DFT results

BSb, (110)-cut slab, about 8 Å thick by hybrid DFT (HSE06) → EA 4.27 eV
cubic SrF2(111) surface (Fm-3m), 13.3 Å film by hybrid DFT (HSE06) → EA 1.05 eV
GeSn2N4(010) surface (P21/m), 8.3 Å film by hybrid DFT (HSE06) → EA 5.17 eV
Ti2NiMn3O8 (R-3m) by rigid-ion Morse (force field) (remark: not the ground state) → cell volume per atom 11.4 Å3/atom
cubic perovskite HfSrO3, neutral O self-interstitial, 40-atom cell by DFT-PBE → theoretical largest energy gap near the Fermi level 2.932 eV, theoretical E_gap (HOMO-LUMO) 0.425 eV [expt.: undoped HfSrO3 (cubic perovskite, Pm-3m): band gap 6.1 eV]
21R-SiC (R3m) by DFT-PBEsol → theoretical largest energy gap near the Fermi level 1.750 eV, theoretical E_gap (HOMO-LUMO) 1.750 eV [expt.: band gap 2.86 eV (21R, 4.2 K, indirect, exciton gap (exciton binding energy not added))]
beta-HgS (F-43m), (110) surface, 14.6 Å film by DFT-PBEsol → ⟨dNN⟩ 2.504 Å, distance between the top and bottom atomic planes of the slab 12.81 Å, shortest interatomic contact 2.468 Å
B3 ZnO, N on the O site, 6.25% N by DFT (LDA) (remark: doubtful) → total spin magnetic moment of the cell 0.005 μB, largest atomic spin magnetic moment 0.001 μB